Calculated properties

| Compound | Space group | Case | Method | Remark | Result |
|---|---|---|---|---|---|
| β-Si3N4 | - | Al on the Si site, substituted fraction x = 1/12 | PBE | - | substitution energy 1.3 eV |
| Nb2C(11-20) slab | P-3m1, #164 | t_film = 7.8 Å | PBEsol | - | work function 3.5 eV |
| MgPb(001) slab | Pmma, #51 | t_film = 5.3 Å | PBEsol | - | calculated energy gap 0.0 eV |
| Ta2NbC2Si | I4mm | (110) surface, 6.6 Å film | r²SCAN+rVV10 | doubtful: it includes the strain energy of another functional's geometry | surface energy γ 2.0 J/m^2 |
| stannite Cu2ZnGeS4 | I-42m, #121 | neutral vacant S site, relative to the pure elements, supercell of 32 atoms | PBEsol | - | formation energy E_f 2.1 eV |
| Ga2Al2SiGeO10 | P1 | - | PBE | doubtful | direction-averaged hole mass mh (harmonic mean) 3.052 m₀ |
| Ag5AuInSn | I212121, #24 | - | r²SCAN+D3(BJ) | - | calculated energy gap 0.0 eV |
| WMoSSe3 | P3m1 | Sb substituting for Mo, 1 in 4 | vdW-DF-C09 | doubtful | total magnetic moment per cell 0.029 μ_B; largest single-site spin moment (m_max) 0.008 μ_B |
| CoPAs2Cl2 | C2, #5 | - | LDA | - | largest single-site spin moment (m_max) 1.512 μ_B |
| CuPt-type GaAs0.5Sb0.5 | - | neutral As-on-Sb antisite defect, 28-atom supercell | PBEsol | - | average outward movement of the atoms coordinating the defect site -0.127 Å; maximum displacement of a host atom from its unrelaxed position 0.130 Å |
| Fe2NiO3(001) slab | I4/mmm, #139 | t_film = 13.0 Å | PET-OMat-S (machine-learned potential) | - | surface energy γ 0.6 J/m^2 |
| TiNbB4 | P6/mmm, #191 | - | AM05 | - | density of states within about 0.4 eV of the Fermi energy 0.257 states/eV per atom |
| PbSiGe3C5 | R3m, #160 | - | PET-OMat-S (machine-learned potential) | - | alloy formation enthalpy from the R3m parent compounds PbSi4C5 and PbGe4C5 11.65 meV per atom |
| pyrite-type NiS2(001) slab | - | t_film = 8.3 Å | PBEsol | - | nearest-neighbor distance averaged over all atoms 2.149 Å; film thickness measured between the outermost atomic centers 6.835 Å; shortest interatomic distance 2.082 Å |
| Mg2Ag | - | (001) film, about 10 Å thick, with Zn for the outermost Mg | PBEsol | doubtful | density of states within about 0.2 eV of the Fermi energy 0.299 states/eV per atom |
| ZrWC2 | - | thin (11-20)-oriented layer, roughly 9 angstroms thick, using the ordered phase's crystallographic axes, outermost tungsten atoms replaced by molybdenum | PW91 | - | work function 3.7 eV |
| Mg6S3Te2Se | P31m, #157 | - | HSE06@PBE | - | calculated energy gap 2.7 eV |
| CeZrO2S2 | R3m, #160 | - | PBE+D3(BJ) | doubtful | direction-averaged hole mass mh (harmonic mean) 1.636 m₀ |
| BiSb3Te6 | Pm, #6 | isolated sheet, 1 ML | HSE06 | - | electron affinity χ 4.1 eV |
| YBiTe3 | R3m | sheet, 2 layers | PBE+D3(BJ) | doubtful | ionisation energy 6.0 eV |
| Td-WTe2 | - | - | LDA | - | density of states within about 0.4 eV of the Fermi energy 0.300 states/eV per atom |
| PbSnO2 | P4mm, #99 | isolated sheet, 2 monolayers | LDA | doubtful | ionisation energy 5.6 eV |
| PdAg3 | - | thin (100)-oriented layer, around 10 angstroms thick, outermost palladium swapped out for magnesium | r2SCAN | - | density of states within about 0.2 eV of the Fermi energy 0.350 states/eV per atom |
| Ru2B3 | P63/mmc, #194 | - | PBEsol | - | ΔHf -0.4 eV atom⁻¹ |